First-principles data

VCr3Mg2S8 (R-3m, no. 166) by DFT (r2SCAN) → average Bader volume of Mg 6.4 Å3, average Bader volume of Cr 9.8 Å3, average Bader volume of V 9.9 Å3, average Bader volume of S 26.7 Å3
AlMg12Ca16 (Cm, no. 8) by DFT (r2SCAN) → ρ × λ (worst axis) 36.4 ×10⁻¹⁶ Ω m²